DFT results

Calculations on N-site O (O_N) (next to 3 Ta and 3 V) in Ta₂NbVN₄ in P6̄m2 (1 in every 16 substituted) with WC (remark: doubtful: it includes the strain energy of another functional's geometry) yield a substitution energy E_sub of -1.0 eV.
Calculations on a V₅Ir₄Pt(101) slab in P4/mmm (10.7 Å thick) with optB88-vdW yield a density of electronic states g(E) within roughly 0.2 eV on either side of the Fermi level of 0.981 states/eV per atom.
Calculations on the (11-20) surface of ScPd2Ga in P63/mmc (10.6 Å film) with r2SCAN meta-GGA yield a mean nearest-neighbour distance of 2.604 Å, a distance between the top and bottom atomic planes of the slab of 8.488 Å and a closest atom–atom distance of 2.536 Å.
Calculations on double perovskite La₂FeCoO₆ in R3̄ with PBEsol+SOC yield a max. atomic spin moment m_s of 3.556 μ_B and a maximum magnitude of the site-projected orbital moment of 0.052 μ_B.
Calculations on HfCu₂Si₂ in I4/mmm with DFT (PBEsol) yield a lowest ω_opt(Γ) (< 0 if imaginary) of 136.9 cm-1.
With MACE-MPA-0 (machine-learned potential), we obtain for ordered Sr₀.₅Ca₀.₅Co₂B₂ in F222 a mean atomic volume of 13 Å³/atom.
Calculations on a neutral vacancy on the P sublattice (VP) (next to 3 Al and 1 Ga) in In₂GaAl₃P₆ in Pm (24-atom supercell, referenced to the pure elements) with DFT (PBEsol) yield a formation energy E_f of 3.8 eV.
Calculations on an ordered Ga₀.₇₅Al₀.₂₅P₀.₇₅Sb₀.₂₅(112̄0) slab in R3m (9.9 Å thick) with mBEEF yield a theoretical minimum vertical band gap of 1.220 eV.
Calculations on Y5Ir2Sb in I4/mcm with DFT (PBEsol) yield a ΔE_f of -0.8 eV/atom.
Calculations on a Sc₃Zr(110) slab in P4/mmm (11.3 Å thick) with HSEsol yield a work function of 2.9 eV.
Calculations on a neutral Ru vacancy in WRu3Ge4 in R3 (32-atom cell, from the pure elements) with r2SCAN meta-GGA yield a formation energy E_f of 0.9 eV.
Calculations on Mg-site Na (NaMg) in MgMoN₂ in P6₃/mmc (1 in every 8 substituted) with HSE06 hybrid DFT (remark: doubtful: it includes the strain energy of another functional's geometry) yield a substitution energy E_sub of 2.4 eV.
Calculations on a neutral N interstitial in ZrTiV2Si8 in P1 (36-atom cell, from the pure elements) with HSE06 hybrid DFT (remark: doubtful: it includes the strain energy of another functional's geometry) yield a formation energy E_f of 0.5 eV.
Calculations on Sc-site Hf (HfSc) in Sc₂ZrCo₃ in P4/mmm (1 in every 8 substituted) with r2SCAN meta-GGA yield a density of electronic states g(E) within roughly 0.4 eV on either side of the Fermi level of 0.408 states/eV per atom, a DOS spin polarization near E_F of 41.38 %, a total spin moment m_s of the cell of 6.34 μ_B and a max. atomic spin moment m_s of 1.288 μ_B.
With HSE12s, we obtain for a RbAuS₂(101) slab in P4/mbm (14.5 Å thick) (remark: doubtful: it includes the strain energy of another functional's geometry) a surface formation energy of 0.5 J/m².
Calculations on Cs₂Rb₂ZnBi₂ in R3̄m with HSE06 hybrid DFT yield a mean atomic volume of 54 Å³/atom.